When In2Sc3AlN6 (space group Pm) is calculated with HSE12s, the calculated band gap is 2.6 eV. When SnHg$_3$Se$_2$Te$_2$ (space group Cmm2) is calculated with B1WC, the calculated band gap is 0.6 eV. When PbVF$_6$ (space group R$\bar{3}$) is calculated with HSE, the calculated band gap is 3.2 eV. When NiV2S4 (space group C2/m) is calculated with HSE (remark: doubtful: a missing or small moment may come from starting with too little spin, or none), the calculated band gap is 0.0 eV.